Calculated properties

1. anatase TiO2 (I41/amd), vacancy of Ti, net spin 2 μB at charge 0 and 1 μB at charge -1, in a metastable form at charge 0: HSE06 hybrid DFT (remark: one charge is never the lowest (negative U); one vibration describes it poorly; such barriers missed their lab check, and real ones can be far lower) electron capture barrier Eb (classical, CCD, initial charge state q = 0) 0.05 eV
2. alpha-cristobalite SiO2 (101) surface carrying 4.9 × 10¹⁴ single silanols/cm², band of the antisymmetric C-H stretch of CH3 bonded to O (6 modes per cell) at the reacting site after the step O-H* + Si(nPr)(OMe)3 → O-Si(OMe)3* + C3H8, cell area 1.6 nm²: r2SCAN+rVV10 (remark: the product may have lower forms) average length of the bonds undergoing the stretching vibration 1.091 Å, longitudinal interatomic force constant (Cartesian IFC) of the bond 30.4 eV/Å²
3. the aqueous cleavage of the Si-Si bond of SiH(OSiH3)(SiH3)-SiH3 (a cluster model of silicon's native oxide) by water (helped by H3PO4), 3 further explicit waters, etchant at 1 mol/L, associative path: r2SCAN-D4/SMD//B3LYP-D4 (remark: this method missed its lab check) Gibbs free energy barrier at 25 °C (largest rise from the reactants or any preceding minimum) 120.4 kJ mol⁻¹, log10 of the Eyring rate constant per bond (s⁻¹) at 25 °C and 1 M etchant -8.3
4. an O vacancy with added 2 H near the interface of HfO2/SiO2 on Si0.75Ge0.25(001) strained to Si, 0.9 Å into the amorphous SiO2 from interface 1, the upper (001) face of Si0.75Ge0.25 against SiO2: HSE06 hybrid DFT (remark: one site in one model; not checked against measurements) energy released on binding 2 free H atoms at constant charge 0 5.82 eV, binding energy of 2 H atoms with respect to free atoms, positive for bound, Fermi level at the Si0.75Ge0.25 valence-band edge 5.82 eV, energy gained on binding 2 isolated hydrogen atoms, Fermi level at mid-gap of Si0.75Ge0.25 5.82 eV, energy gained on binding 2 isolated hydrogen atoms, Fermi level at the CBM of Si0.75Ge0.25 5.82 eV
5. clean Ru(0001), W atom (in C5O5W; bonded to 5 C, and to 3 Ru of the surface) of the adsorbed product of the step W(CO)6 → W(CO)5* + CO*, adsorbate coverage of 0.99 per nm²: r2SCAN ΔSCF on r2SCAN+rVV10 geometries (remark: its lab check passed, but had no case like this; its calibration, in a metal, may not carry over; the product may have lower forms; less sure for a transition metal in a compound) W 4f7/2 binding energy (referenced to the Fermi level, calibrated to one measured line) 31.14 eV
6. an extra Sc atom in amorphous Si2N2O, charge +1, mean over cells: r2SCAN+rVV10 on r2SCAN geometries (remark: not checked against measurements; a learned potential made the glass; a lower path may be missing; the guest binds to a flaw of the glass in some cells; the glass settles at the lowest site, which raises the barrier) effective migration barrier over 10 Å, measured from the lowest site 3.94 eV
7. *CH3CH(CH3)OH → *CH3C(CH3)OH + *H on Rh(111) predosed with chlorine to 6.0 atoms nm⁻², surface cell area 1.01 nm²: optB88-vdW//rev-vdW-DF2 (remark: the same calculation in rev-vdW-DF2 missed its lab check on clean surfaces' barriers; the barrier may be too high, as the path starts above the reactants' lowest state; the barrier may be too low, as DFT didn't follow the whole path) energy barrier for the surface reaction from the adsorbed initial state 1.07 eV
8. monoclinic HfO2 (P2_1/c, no. 14), Lu–vacancy complex (Lu(Hf)–V(O)), at the O site with 3 Hf neighbors (average distance 2.08 Å), spin moment 1 μB in the 0 charge state and 0 μB in the -1 charge state: HSE06 hybrid DFT (remark: such values missed their lab check) lattice relaxation energy in charge state 0, starting from the relaxed structure of charge state -1 0.98 eV, SHR in charge state 0, from the geometry of charge state -1 31, energy of the effective phonon mode at charge 0, 1D configuration coordinate for the 0/-1 transition 25 meV, lattice relaxation energy in charge state -1, starting from the relaxed structure of charge state 0 0.93 eV, SHR in charge state -1, from the geometry of charge state 0 29, energy of the effective phonon mode at charge -1, 1D configuration coordinate for the 0/-1 transition 25 meV
9. reaction Al(C2H5)3* + Ti(CH3)Cl3* → Al(C2H5)3Cl* + Ti(CH3)Cl2* on the Al-terminated Al3Ti(110) surface: harmonic transition-state theory on RPBE//rev-vdW-DF2 (remark: the path's real top is probably higher; only an estimate, as no saddle converged; a reactant or product has no intact minimum) log10 kb (s⁻¹ per site, unit coverages) at 300 °C 4.5
10. InP (F-43m), Si on P's site at the P core of the 90° Shockley partial, Burgers vector 1/6⟨112⟩, line along ⟨110⟩, glide plane (111), core structure: glide set, with the double-period reconstruction, one defect per 16.7 Å of line: r2SCAN meta-GGA nearest-neighbor distance of Si at the dislocation core, charge state -1 2.30 Å, Löwdin atomic charge of Si at the dislocation core (defect charge state -1) -0.07 e, lowest-energy site to core center distance (q = -1) 0.8 Å, excess Voronoi cell volume in the defect-free core at its preferred segregation site (charge state -1) -4.6 %
11. AlN, Sc–Zr complex (Sc(Al)–Zr(Al)), global-minimum configuration found for each charge state: HSE06 hybrid DFT (remark: not checked against measurements) ΔE^f (q = 0, hydrostatic, ΔV/V0 = -1.5%) 344 meV, ΔE^f (q = 0, hydrostatic, ΔV/V0 = +1.5%) -334 meV, ΔE_form (-2% biaxial strain, (001) plane, q = 0) 717 meV, ΔE_form (+2% biaxial strain, (001) plane, q = 0) -778 meV, formation enthalpy change of the defect in charge state 0 with uniaxial loading along [100] to -1% strain, preferred orientation 106 meV, formation enthalpy change of the defect in charge state 0 with uniaxial loading along [100] to +1% strain, preferred orientation -157 meV
12. Si–Ge bond oxidation in Si(GeH3)(OH)F-GeH3 (SiGe cluster model) by aqueous H2O2, reactants plus 3 explicit H2O, etchant conc. 1 M, multistep oxidative route: PBE0-D3(BJ)/SMD//B3LYP-D4 (remark: this method missed its lab check; the change with temperature is unreliable; ωB97M-V's barriers for Ge and SiGe are far above those from measured etch rates) log10 of the Eyring rate constant per bond (s⁻¹) at 80 °C and 1 M etchant 1.1
13. inverse spinel SnZn2O4 (P4_122, no. 91), Sc replacing Sn, under the most favourable growth conditions for the dopant, Δμ_Sc = -8.01 eV and Δμ_Sn = -3.41 eV relative to the elemental phases: r2SCAN with HSE06 band edges + a polaron self-interaction correction (remark: not checked against measurements) ΔEf(q = 0) with the Fermi energy at the VBM 2.00 eV
14. cubic Y2O3 (Ia-3, no. 206), Sb replacing Y, 6-coordinate Y site, mean Y–O bond length 2.28 Å, spin-only moments 0 μB (charge 0) and 1 μB (charge -1), charge 0 in a higher-lying local minimum: r2SCAN meta-GGA (remark: one charge is never the lowest (negative U); one vibration describes it poorly; from an extrapolated curve; such barriers missed their lab check, and real ones can be far lower) electron capture barrier Eb (classical, CCD, initial charge state q = 0) 0.18 eV, Marcus activation energy for electron capture by the defect in charge state 0 0.13 eV
15. ordered Ga0.75Al0.25P (P-43m, no. 215), Bi replacing Ga, ordered phase of the alloy: HSE06 hybrid DFT zero-phonon line for electron capture in charge state +1 1.17 eV, Franck-Condon shift dFC for capture of an electron by a center of charge +1 0.17 eV, average vibrational quantum for electron capture by a centre of charge +1 42 meV, lower bound on the Huang–Rhys factor S for electron capture in charge state +1 3.9, classical electron capture barrier ΔEb (initial charge +1) 1.53 eV, PL peak position for radiative electron capture by the +1 charge state 1.01 eV
16. AlIr (Pm-3m, no. 221), vacancy-mediated migration of Si, replacing aluminum, with an aluminum-site vacancy as its partner: optB86b-vdW on r2SCAN geometries (remark: not checked against measurements; an upper bound; activation energies built on it missed their lab check) migration energy for three-dimensional diffusion 2.30 eV, peak energy of the highest impurity–vacancy exchange step, measured from the most strongly bound impurity–vacancy pair 1.54 eV
17. elementary step *CH3CH(CH3)OH → *CH3CH(CH3)O + *H on Ir(111) in the presence of 1.9 adsorbed MeCp per nm², surface cell area 1.61 nm²: harmonic transition-state theory on rev-vdW-DF2 (remark: this method missed its lab check on clean surfaces' barriers; may be too fast, as any rise to the separated fragments isn't counted) base-10 logarithm of the forward reaction rate constant in s⁻¹ at 200 °C 7.3, base-10 logarithm of the forward reaction rate constant in s⁻¹ at 300 °C 8.1, base-10 logarithm of the forward reaction rate constant in s⁻¹ at 400 °C 8.6
18. fluorinated (-111)-oriented slab of monoclinic HfO2 with 18.3 × 10¹⁴ fluorine atoms per cm², top Hf atom (originally bonded to 6 F; already out on the surface, 6.3 Å from its lattice site) carrying 2 Br (the surface has 2 F fewer), rebuilt surface structure, A_cell = 1.31 nm²: r2SCAN+rVV10 (remark: the surface has many rebuilt forms, and lower ones may exist; the surface is metastable, as it has a lower form) atoms-in-molecules (AIM) Bader charge of Hf 2.62 e, combined Bader charge of the ligands -1.16 e, displacement of the Hf atom toward the vacuum 0.00 Å, smallest bond length linking the hafnium atom to the surface 2.18 Å, number of remaining Hf–surface bonds 3
19. rutile MgF2 (P42/mnm), Br on F's site: r2SCAN with HSE06 band edges (remark: the host's gap may be too narrow) trap level Et − Ev (+/0) 2.36 eV, donor ionization energy (+/0) 7.11 eV
20. amorphous phase of In-Ga-Zn-O with 4:2:3 cation stoichiometry, O atom (bonded to 2 In and 2 Ga; to 2 In and 1 Ga without the defect; 2.90 Å from the defect) at an O vacancy holding one H (charge -1; as H on metal; the missing O was bonded to 1 In, 1 Ga and 2 Zn; nearest metals Ga at 1.7 Å, Zn at 1.9 Å, Zn at 1.9 Å, In at 2.6 Å and Ga at 3.2 Å): LAK on r2SCAN geometries (remark: such values missed their lab check; a learned potential made the glass; metals trap two of the electrons, and in HSE06 such forms are almost never as stable as charge +1) ¹⁷O quadrupolar coupling constant C_Q 2.55 MHz
21. amorphous In-Ga oxide (In:Ga = 2:1), O atom (bonded to 4 In at 2.07 to 2.44 Å), defect-free, quenched sample 8: r2SCAN meta-GGA (remark: such values missed their lab check; a learned potential made the glass) ¹⁷O quadrupolar coupling constant C_Q -0.82 MHz, asymmetry ηQ of the quadrupole coupling tensor 0.63
22. GaAs (F-43m, no. 216), substitutional B on the Ga site at the Ga core of the undissociated 60° dislocation, Burgers vector 1/2⟨110⟩, line along ⟨110⟩, glide plane (111), core structure: glide set, with a 5/7 ring and a single period, one defect per 16.0 Å of line: r2SCAN meta-GGA (remark: this method missed its lab check in Si) dislocation binding energy for a Fermi level 0.16 eV above the valence band maximum, positive if attractive 0.75 eV, dislocation binding energy for a Fermi level 0.72 eV above the valence band maximum, positive if attractive 0.75 eV
23. the aqueous cleavage of the Si-N bond of SiCl(OH)2-NHSiH3 (a cluster model of nitride with leftover Cl) by H2PO4⁻, 3 further explicit waters, etchant at 1 mol/L, associative path: ωB97M-V/C-PCM//B3LYP-D4 (remark: this method missed its lab check) ΔG(separated reactants → product complex) at 25 °C -28.4 kJ mol⁻¹
24. a single Co adatom at an A step (with a square microfacet) of Mg(0001): transition-state theory on r2SCAN+rVV10 (remark: this method missed its lab check on barriers; the adatom is metastable, as it's lower once it enters or rearranges the surface) hop frequency per pathway along the bottom of the step at 25 °C 1300 s⁻¹, hop frequency per pathway along the bottom of the step at 100 °C 100000 s⁻¹, hop frequency per pathway along the bottom of the step at 250 °C 1.5e+07 s⁻¹, hop frequency per pathway along the bottom of the step at 400 °C 2.4e+08 s⁻¹
25. Cs single atom + V_Se(top) in free-standing 1T-HfSe2 monolayer: r2SCAN+rVV10 (remark: not checked against measurements; may not be converged) crossing barrier from the upper face to the lower face, with the landed adatom as initial state 5.85 eV, bottom-to-top penetration barrier (Eb) from the as-landed adsorbed state 5.79 eV
26. amorphous In-Zn-O with In:Zn = 5:1, Zn atom (bonded to 4 O; 3.84 Å from the defect) at an O vacancy (charge 0; the missing O was bonded to 3 In and 1 Zn; nearest metals In at 2.1 Å, Zn at 2.1 Å, In at 2.1 Å, In at 2.4 Å and In at 3.8 Å): r2SCAN meta-GGA (remark: such values missed their lab check; a learned potential made the glass; it may ionize in a larger cell) zinc-67 quadrupolar coupling C_Q -22.1 MHz, asymmetry ηQ of the quadrupole coupling tensor 0.89
27. Ruddlesden-Popper phase Ba4Zr3O10, I4/mmm film in (001) orientation, strained 0% along both in-plane directions: DD-PBE0 on r2SCAN+rVV10 geometries (remark: not checked against measurements) theoretical band-gap energy 5.10 eV
28. the reaction Ni(CH2CHCH2)(Cp)* → Ni(cyclo[CCHCHCHCH])(CH2CHCH2)* + H* on Si-terminated NiSi2(111) precovered with 2.6 N(CH3)2 per nm², 1.15 nm² cell: rev-vdW-DF2 stretched C-H bond length in the TS geometry (bond breaking) 1.53 Å, magnitude of the imaginary vibrational wavenumber at the saddle point, slab kept rigid 1181 cm⁻¹, transition-state net Bader charge of the adsorbate -1.43 e, ZPVE correction to the forward barrier height -0.20 eV
29. bare β-Si3N4(0001), C atom (bonded to H and 2 C, and to Si of the surface) of intact adsorbed hexafluoroacetylacetone (enol), coverage 0.67 per nm²: HSE06 ΔSCF on r2SCAN+rVV10 geometries (remark: its lab check passed, but had no case like this; the surface is metastable, as it has a lower form; at best metastable, as a reacted form is lower) binding energy Eb of the carbon 1s level with respect to the vacuum level of the surface without adsorbates (calibrated to one measured line) 290.90 eV
30. dissociation of Al(acac)(CH3)2* into Al(CH3)2* and acac* on Al/Ru-terminated RuAl(110), acac: acetylacetonate: rev-vdW-DF2 stretched Al-O bond length in the TS geometry (bond breaking) 3.64 Å, magnitude of the imaginary vibrational wavenumber at the saddle point, slab kept rigid 54 cm⁻¹, transition-state net Bader charge of the adsorbate -1.13 e, ZPVE correction to the forward barrier height -0.03 eV
31. amorphous In-Ga-O with In:Ga = 1:5, Ga atom (bonded to 5 O; to 4 O without the defect; 3.07 Å from the defect) at interstitial H (charge +1; as a hydroxyl; nearest metals Ga at 2.4 Å, Ga at 2.5 Å, Ga at 2.6 Å, Ga at 2.8 Å and Ga at 3.1 Å): LAK on r2SCAN geometries (remark: such values missed their lab check; a learned potential made the glass; includes a lasting rearrangement of the glass) ⁷¹Ga NMR quadrupolar coupling parameter C_Q -11.4 MHz
32. W substituting for Si at the (131) twin boundary in C54 TiSi2, substituting for Si 1.4 Å from the boundary plane, one solute atom per 0.73 nm², with a the shortest axis and c the longest: r2SCAN meta-GGA (remark: not checked against measurements) segregation energy from substitutional solution in the TiSi2 bulk (negative when the solute is bound) -0.55 eV